Formula, Symmetry, Case, Functional, Remark, Substitution energy E_sub [eV]
GeHf2, I4/mcm, "Re-for-Hf substitution, sublattice concentration 1/16", PBEsol, -, 1.40
wurtzite-stannite Ag2GeS4Zn, -, "Cd-for-Zn substitution, sublattice concentration 1/4", HSE06, doubtful: it includes the strain energy of another functional's geometry, 0.30
Ge7Si7Sn2, Pm, "Al-for-Sn substitution (next to 3 Ge and 1 Si), sublattice concentration 1/4", PET-OMAD-S (machine-learned potential), -, -0.02
As2Se3, C2/m, "Co-for-As substitution (3-fold site), sublattice concentration 1/12", r²SCAN+rVV10, -, 0.53
baddeleyite-type O2Ti, P21/c, "Rh-for-Ti substitution, sublattice concentration 1/8", PBEsol, -, 8.18
MgTe, R-3m, "Cd-for-Mg substitution, sublattice concentration 1/14", rVV10, -, 0.97
N8Sc5Ti3, R-3m, "In-for-Sc substitution (site 3 of 3), sublattice concentration 1/10", r2SCAN, -, 5.64
mcbirneyite (Cu3O8V2), -, "Sn-for-vanadium substitution, sublattice concentration 1/4", HSE06, doubtful: it includes the strain energy of another functional's geometry, 6.07
PdPtSi, Pm, "Ga-for-Pt substitution (site 1 of 3), sublattice concentration 1/12", PET-OMat-S (machine-learned potential), -, 1.96
Ca2Pt4Sn3Zn, C222, "Cd-for-Sn substitution (4-fold site), sublattice concentration 1/9", SevenNet-0 (machine-learned potential), doubtful, 0.59
HgS, P42/mnm, "Au-for-Hg substitution, sublattice concentration 1/16", PBEsol, -, 1.18
NbSe6Te2W3, Pm, "Mo-for-W substitution (site 1 of 3), sublattice concentration 1/6", HSE06, doubtful: it includes the strain energy of another functional's geometry, -0.43
Al3Ca4Si, Pmm2, "Ga-for-Si substitution, sublattice concentration 1/4", PET-OMat-S (machine-learned potential), -, 0.23
InNaO6Si2, C2/c, "B-for-Si substitution, sublattice concentration 1/8", r2SCAN, doubtful: two programs disagree under PBEsol, 4.29
Ag2Cs2HfSe4, C222, "Sc-for-Hf substitution, sublattice concentration 1/4", HSE06, doubtful: it includes the strain energy of another functional's geometry, 1.05
C2CaMnO6, R-3, "La-for-Ca substitution, sublattice concentration 1/4", HSE06, doubtful: it includes the strain energy of another functional's geometry, 2.21
Au2PbY2, P42/mnm, "Sb-for-Pb substitution, sublattice concentration 1/8", HSE06, doubtful: it includes the strain energy of another functional's geometry, -0.39
Ca2Pd6Sb, C2/m, "Li-for-Pd substitution (10-fold site), sublattice concentration 1/24", PBEsol, -, 0.00
W2Ti3V3Si8, Pmm2, "Zr substituting for W (next to 6 Si, 2 Ti and 4 W), 1 in 4", PBEsol, -, -0.28
NbPd8Ti2, P-1, "Au-for-Pd substitution (site 1 of 4), sublattice concentration 1/24", LDA, doubtful: it includes the strain energy of another functional's geometry, 0.24
A15 IrNb3, -, "W-for-Ir substitution, sublattice concentration 1/8", vdW-DF3-opt2, doubtful: it includes the strain energy of another functional's geometry, 1.54
Ba2CuO3, Immm, "Al-for-Cu substitution, sublattice concentration 1/5", BEEF-vdW, doubtful: it includes the strain energy of another functional's geometry, -3.89
orthorhombic LaO3Ti, -, "P-for-O substitution (4-fold site), sublattice concentration 1/24", PBEsol, -, 5.27
CCr2Ga MAX phase, -, "Re-for-Cr substitution, sublattice concentration 1/16", TM, doubtful: it includes the strain energy of another functional's geometry, 1.09